Calculated properties

## CoF2 (space group Pbcn)
r²SCAN+U results
spacing between the uppermost valence band and the next one of like spin: 0.00 eV

## NiCeRbF6 (space group P-31c)
r²SCAN+U results
spacing between the uppermost valence band and the next one of like spin: 0.00 eV

## NpOBr4 (space group I4/m)
r²SCAN+rVV10 results
spacing between the uppermost valence band and the next one of like spin: 0.09 eV

## CaFe4(PO4)4 (space group P1)
r²SCAN+U results
spacing between the uppermost valence band and the next one of like spin: 1.59 eV
absolute VBM↑–VBM↓ separation: 0.14 eV

## MnCaRbBr5 (space group C2/c)
r²SCAN+U+rVV10 results
spacing between the uppermost valence band and the next one of like spin: 0.01 eV

## CuK2P2O7 (space group P-421m)
DFT (r2SCAN) results
spacing between the uppermost valence band and the next one of like spin: 0.15 eV

## WRhCr2O8 (space group Cmmm)
r²SCAN+U results
spacing between the uppermost valence band and the next one of like spin: 0.27 eV

## Cs2KEuF6 (space group P-1)
DFT (r2SCAN) results
spacing between the uppermost valence band and the next one of like spin: 0.00 eV
absolute VBM↑–VBM↓ separation: 2.01 eV

## Zn3CuK4F12 (space group Im-3m)
DFT (r2SCAN) results
spacing between the uppermost valence band and the next one of like spin: 0.59 eV

## rhombohedral LaFeO3 (space group R-3c)
r²SCAN+U results
spacing between the uppermost valence band and the next one of like spin: 0.07 eV

## Mg2FeO3 (space group P-1)
r²SCAN+U results
spacing between the uppermost valence band and the next one of like spin: 1.04 eV

## NdFeO3 (space group Pnma)
r²SCAN+U results
spacing between the uppermost valence band and the next one of like spin: 0.00 eV

## Pb5MnS6 (space group C2/m)
r²SCAN+rVV10 results
spacing between the uppermost valence band and the next one of like spin: 0.00 eV

## PuTlLi2Cl8 (space group Cmmm)
r²SCAN+rVV10 results
spacing between the uppermost valence band and the next one of like spin: 0.10 eV
absolute VBM↑–VBM↓ separation: 2.00 eV

## Mn5Ba6OS15 (space group C2221)
DFT (r2SCAN) results
spacing between the uppermost valence band and the next one of like spin: 0.00 eV

## Co(VO)2(PO4)2 (space group P21/c)
r²SCAN+U results
spacing between the uppermost valence band and the next one of like spin: 0.00 eV

## BaGeMoO5 (space group C2/c)
r²SCAN+U results
spacing between the uppermost valence band and the next one of like spin: 0.00 eV

## SrCrF5 (space group P212121)
r²SCAN+U results
spacing between the uppermost valence band and the next one of like spin: 0.00 eV

## Cu2O5P (space group Pnnm)
DFT (r2SCAN) results
spacing between the uppermost valence band and the next one of like spin: 0.00 eV

## NaMnNpBr6 (space group P-31c)
r²SCAN+U+rVV10 results
spacing between the uppermost valence band and the next one of like spin: 0.00 eV

## MnLiF5 (space group Pmmn)
r²SCAN+U results
spacing between the uppermost valence band and the next one of like spin: 0.00 eV

## Ba2Fe7O18 (space group P-1)
r²SCAN+U results
spacing between the uppermost valence band and the next one of like spin: 0.22 eV

## C14H8Cu2N14 (space group P21/c)
r²SCAN+rVV10 results
spacing between the uppermost valence band and the next one of like spin: 0.00 eV

## WFeBa2O6 (space group R-3m)
r²SCAN+U results
spacing between the uppermost valence band and the next one of like spin: 0.00 eV

## RbMn(NO2)3 (space group R3)
r²SCAN+U results
spacing between the uppermost valence band and the next one of like spin: 0.00 eV

## Cs2CoNpO6 (space group I4/mmm)
r²SCAN+U results
spacing between the uppermost valence band and the next one of like spin: 0.08 eV

## GdSmO2Cl2 (space group P4mm)
DFT (r2SCAN) results
spacing between the uppermost valence band and the next one of like spin: 0.00 eV

## Pd3NiO6 (space group Cmmm)
r²SCAN+U results
spacing between the uppermost valence band and the next one of like spin: 0.72 eV

## VFeKS3 (space group P21/m)
DFT (r2SCAN) results
spacing between the uppermost valence band and the next one of like spin: 0.08 eV

## ZrPdF6 (space group R-3)
DFT (r2SCAN) results
spacing between the uppermost valence band and the next one of like spin: 0.00 eV

## NaNpP2O7 (space group C2)
DFT (r2SCAN) results
spacing between the uppermost valence band and the next one of like spin: 0.01 eV

## TiSrLiF6 (space group Cc)
r²SCAN+U results
spacing between the uppermost valence band and the next one of like spin: 0.00 eV